We ran LDA (VWN) on LiNbPtZn (space group F4̄3m, No. 216) and found that its mean electron effective mass is 0.20 m_e. We ran MS1 on CaBi2S4 (space group R-3m) and found that its mean electron effective mass is 0.32 m_e. When C₁₆H₄Br₄N₄ (space group P1̄, No. 2) is calculated with HSE06+D3 (remark: doubtful), the mean electron effective mass is 3.57 m_e. We ran optB88-vdW on Rb₂TeCl₄Br₂ (space group I4/mmm, No. 139) (in the Cs₂TeCl₄Br₂ lattice) and found that its mean electron effective mass is 0.51 m_e. When barium metasilicate (space group R3̄m, No. 166) (under biaxial strain of +1.5% in the (0001) plane, other dimensions fixed) is calculated with SCAN, the mean electron effective mass is 0.41 m_e. When Pb₄ZnS₂Se₃ (space group R3̄m, No. 166) is calculated with optB88-vdW (remark: doubtful), the mean electron effective mass is 0.12 m_e. When C₁₀H₁₀Br₂N₂ (space group P1̄, No. 2) (pressurized to 2 GPa) is calculated with HSE06+D3(BJ), the mean electron effective mass is 1.69 m_e. When Be2Zn5S5Se2 (space group R3m) is calculated with SG4, the mean electron effective mass is 0.18 m_e. When RbBe₄As₃ (space group P4/mmm, No. 123) is calculated with r²SCAN+SOC, the mean electron effective mass is 0.38 m_e. We ran HSE06+D3(BJ) on C₄H₁₀N₂S₄ (space group P2₁/c, No. 14) (shear strain of +4.5% between the [010] and [001] directions) and found that its mean electron effective mass is 1.24 m_e. We ran PBEsol on Cs₂NaNF₆ (space group Fm3̄m, No. 225) (pressurized to 9 GPa) and found that its mean electron effective mass is 1.43 m_e. When NaAu₃HfTe₄ (space group P4̄3m, No. 215) (+1.2% (001) biaxial strain) is calculated with TPSS, the mean electron effective mass is 0.14 m_e. We ran PBEsol on RbInI4O12 (space group C2) (+1% biaxial strain in the (001) plane) and found that its mean electron effective mass is 1.67 m_e. When FePO4 (space group C2) is calculated with PBEsol (remark: doubtful), the mean electron effective mass is 5.27 m_e. When NaGaW₂O₈ (space group P3̄m1, No. 164) is calculated with PBEsol, the mean electron effective mass is 2.05 m_e. When NaCuSe (space group P63/mmc) is calculated with WC (remark: doubtful: the gap is so narrow that the bands may be inverted), the mean electron effective mass is 0.05 m_e.